DFT results

r2SCAN+rVV10 gives ordered Mg0.625Hg0.375 (No. 193) a net magnetic moment of 0.00 μB per atom.

PBE0 gives CaSO4 (I222) a net magnetic moment of 0.00 μB per atom.